When the band of the antisymmetric Si-O stretch of OH bonded to Si (mixed with the bend of OH bonded to Si; 2 modes per cell) at the reacting site before the step O-H* + HfCl4 → O-HfCl3* + HCl on α-quartz SiO₂(0001) covered with geminal silanols at a density of 9.7 nm⁻² (cell covering 1.4 square nanometres) is calculated with r2SCAN+rVV10 (remark: not checked against measurements), the infrared band strength per cell for out-of-plane polarisation is 2.7 km/mol.

When the band of the skeletal bend at CH bonded to two C, Pt and Ru (the lower in wavenumber of 2 such; one mode per cell) at the reacting site after the step Pt(MeCp)Me3 → C9H15Pt* + H* (Pt(MeCp)Me3 dissociates at a C-H bond of the ring's methyl) on clean (0001) surface of ruthenium (cell covering 1.0 square nanometres) is calculated with r2SCAN+rVV10 (remark: not checked against measurements; the product may have lower forms), the infrared band strength per cell for out-of-plane polarisation is 0.0 km/mol.